Calculations on N on O's site in monoclinic HfO2 in P21/c (on the O site with 3 Hf neighbours at a mean 2.08 Å, net spin 1 μB at charge +6 and 0 μB at charge +5, in a metastable form at charge +5) with HSE06 (remark: it has rearranged away from the named sites; an unsure charge correction; the host also self-traps holes; such barriers missed their lab check, and real ones can be far lower) yield a classical barrier for hole capture at charge state +5 (configuration-coordinate diagram) of 0.27 eV.
Calculations on a P atom occupying a C lattice site paired with a Si-site vacancy (P_{C}–V_{Si}) in 4H-carborundum (C at the h site, Si at the k site, total moment 1 μB for q = -2 and 0 μB for q = -3, metastable geometry for q = -3) with HSE06 (remark: the same atoms are lower as another defect; such barriers missed their lab check, and real ones can be far lower) yield a classical activation energy for electron capture at charge -2, from the CC diagram of 0.00 eV and an Eb (Marcus), electron capture, q = -2 of 0.00 eV.
With HISS, we obtain for a C atom occupying an O lattice site (C_{O}) in monoclinic gallium sesquioxide (3-fold Ga-coordinated O site, mean distance 1.91 Å, total magnetic moment 1 μB for q = +3 and 0 μB for q = +2, metastable configuration for q = +2) (remark: it has rearranged away from the named sites; one charge is never the lowest (negative U); the host also self-traps holes; such barriers missed their lab check, and real ones can be far lower) a classical barrier for hole capture at charge state +2 (configuration-coordinate diagram) of 0.61 eV and a Marcus activation energy for hole capture by the defect in charge state +2 of 0.26 eV.
Calculations on an interstitial Rh atom (Rh_{i}) in alpha-aluminum(III) oxide (M_tot = 1 μ_B at q = +2, M_tot = 2 μ_B at q = +1) with HISS (remark: the carrier changes its orbital on the way; such barriers missed their lab check, and real ones can be far lower) yield a classical activation energy for electron capture at charge +2, from the CC diagram of 1.28 eV, an Eb (Marcus), electron capture, q = +2 of 1.44 eV and a Marcus activation energy for hole capture by the defect in charge state +1 of 1.16 eV.
With DD-r²SCAN, we obtain for an Al atom occupying a La lattice site (Al_{La}) in A-lanthanum sesquioxide (M_tot = 1 μ_B at q = +1, M_tot = 0 μ_B at q = 0) (remark: the host also self-traps holes; from an extrapolated curve; such barriers missed their lab check, and real ones can be far lower) a classical barrier for hole capture at charge state 0 (configuration-coordinate diagram) of 0.01 eV.
Calculations on a Ga-site vacancy paired with an interstitial H atom (V_{Ga}–H_{i}) in wurtzite gallium mononitride in P63mc (M_tot = 1 μ_B at q = -1, M_tot = 0 μ_B at q = -2) with HSE06 (remark: from an extrapolated curve; such barriers missed their lab check, and real ones can be far lower) yield a classical barrier for hole capture at charge state -2 (configuration-coordinate diagram) of 1.03 eV.
With DD-r²SCAN, we obtain for a Ga substitutional paired with an interstitial C atom (Ga_{Si}–C_{i}) in elemental silicon-I (N↑ − N↓ equivalent to 1 μB at q = 0 and 0 μB at q = -1, higher-lying local minimum at q = 0) (remark: such barriers missed their lab check, and real ones can be far lower) a classical activation energy for electron capture at charge 0, from the CC diagram of 0.37 eV, an Eb (Marcus), electron capture, q = 0 of 0.34 eV and a Marcus activation energy for hole capture by the defect in charge state -1 of 0.79 eV.
With r²SCAN, we obtain for Co on Zr's site in monoclinic ZrO2 in P21/c (net spin 5 μB at charge +2 and 4 μB at charge +1) (remark: the same atoms are lower as another defect; the spin is unsure; one charge would lose its carrier to a band; the host also self-traps holes; from an extrapolated curve; such barriers missed their lab check, and real ones can be far lower) a classical barrier for hole capture at charge state +1 (configuration-coordinate diagram) of 0.27 eV and a Marcus activation energy for hole capture by the defect in charge state +1 of 0.27 eV.
Calculations on an interstitial Fe atom (Fe_{i}) in alpha-quartz silicon(IV) oxide in P3221 (M_tot = 4 μ_B at q = 0, M_tot = 3 μ_B at q = -1) with DD-r²SCAN (remark: the carrier changes its orbital on the way; one vibration describes it poorly; from an extrapolated curve; such barriers missed their lab check, and real ones can be far lower) yield a classical activation energy for electron capture at charge 0, from the CC diagram of 0.01 eV.
With HISS, we obtain for a Re atom occupying a Si lattice site (Re_{Si}) in β-trisilicon tetranitride (N↑ − N↓ equivalent to 1 μB at q = -4 and 2 μB at q = -5, higher-lying local minimum at q = -4) (remark: one charge is never the lowest (negative U); a lower electronic state was found; an unsure charge correction; such barriers missed their lab check, and real ones can be far lower) a classical activation energy for electron capture at charge -4, from the CC diagram of 0.41 eV and an Eb (Marcus), electron capture, q = -4 of 0.42 eV.
With HISS, we obtain for Re on Ga's site in InGaZnO4 in P2/m (with its cations ordered, net spin 2 μB at charge +2 and 3 μB at charge +1) (remark: from an extrapolated curve; such barriers missed their lab check, and real ones can be far lower) a classical activation energy for electron capture at charge +2, from the CC diagram of 0.09 eV, an Eb (Marcus), electron capture, q = +2 of 0.08 eV, a classical barrier for hole capture at charge state +1 (configuration-coordinate diagram) of 0.53 eV and a Marcus activation energy for hole capture by the defect in charge state +1 of 0.45 eV.
Calculations on a P-site vacancy (V_{P}) in zinc-blende indium monophosphide in F-43m (M_tot = 1 μ_B at q = +2, M_tot = 0 μ_B at q = +1) with DD-r²SCAN (remark: one charge is never the lowest (negative U); one vibration describes it poorly; such barriers missed their lab check, and real ones can be far lower) yield a classical barrier for hole capture at charge state +1 (configuration-coordinate diagram) of 0.14 eV.
With HISS, we obtain for an O interstitial (O_{i}) in bixbyite diindium trioxide in Ia-3 (N↑ − N↓ equivalent to 0 μB at q = +2 and 1 μB at q = +1, higher-lying local minimum at q = +2) (remark: a lower electronic state was found; one vibration describes it poorly; the host also self-traps holes; such barriers missed their lab check, and real ones can be far lower) a classical barrier for hole capture at charge state +1 (configuration-coordinate diagram) of 0.94 eV.
With DD-r²SCAN, we obtain for interstitial Mn in diamond-cubic Ge in Fd-3m (net spin 5 μB at charge +2 and 4 μB at charge +1) (remark: the carrier changes its orbital on the way; from an extrapolated curve; such barriers missed their lab check, and real ones can be far lower) a classical activation energy for electron capture at charge +2, from the CC diagram of 0.27 eV.
Calculations on a Ge-site vacancy paired with an interstitial F atom (V_{Ge}–F_{i}) in zinc-blende Si0.5Ge0.5 in F-43m (chemically ordered alloy, total spin moment of 2 μ_B in the -1 charge state and 1 μ_B in the -2 charge state) with HISS (remark: the spin is unsure; the carrier changes its orbital on the way; such barriers missed their lab check, and real ones can be far lower) yield a classical activation energy for electron capture at charge -1, from the CC diagram of 0.02 eV, an Eb (Marcus), electron capture, q = -1 of 0.02 eV and a Marcus activation energy for hole capture by the defect in charge state -2 of 1.64 eV.
Calculations on a Ge atom occupying a N lattice site (Ge_{N}) in w-aluminium nitride (M_tot = 1 μ_B at q = 0, M_tot = 0 μ_B at q = -1) with r²SCAN (remark: such barriers missed their lab check, and real ones can be far lower) yield a classical activation energy for electron capture at charge 0, from the CC diagram of 1.15 eV, an Eb (Marcus), electron capture, q = 0 of 1.15 eV and a Marcus activation energy for hole capture by the defect in charge state -1 of 1.13 eV.